{"compound": "Hf4Sn2Bi5Sb", "space_group": "Fmm2, #42", "method": "MACE-MPA-0 (machine-learned potential)", "shear modulus (Hill average) [GPa]": 32.79, "Young's modulus (Hill average) [GPa]": 87.06, "highest zone-centre vibration of the computed cell [cm⁻¹]": 164.7, "energy of mixing from Hf2SnSb3 and Hf2SnBi3 in the P-4m2 structure [meV/atom]": 12.27, "Poisson's ratio (Hill average)": 0.328, "longitudinal speed of sound in a polycrystal [km/s]": 3.348}
{"compound": "AlZrZn2", "space_group": "P4/mmm, #123", "method": "PET-MAD-S 1.6 (machine-learned potential)", "remark": "doubtful: it relaxed to a cell whose proportions differ from the given one's by over 8%", "shear modulus (Hill average) [GPa]": 35.06, "Young's modulus (Hill average) [GPa]": 94.16, "elastic constant C11 [GPa]": 126.9, "elastic constant C12 [GPa]": 90.89, "elastic constant C13 [GPa]": 72.61, "elastic constant C33 [GPa]": 175.9}
{"compound": "NiAl4Ga", "space_group": "P4/mmm, #123", "method": "PET-OMat-S (machine-learned potential)", "shear modulus (Hill average) [GPa]": 46.54, "Young's modulus (Hill average) [GPa]": 118.3, "elastic constant C11 [GPa]": 155.7, "elastic constant C12 [GPa]": 51.18, "elastic constant C13 [GPa]": 59.50, "elastic constant C33 [GPa]": 124.1}
{"compound": "CsFeF6", "space_group": "R-3m, #166", "method": "DFT (PBEsol)", "shear modulus (Hill average) [GPa]": 5.35, "Young's modulus (Hill average) [GPa]": 14.20, "elastic constant C11 [GPa]": 23.93, "elastic constant C12 [GPa]": 10.12, "elastic constant C13 [GPa]": 6.08, "elastic constant C33 [GPa]": 31.27}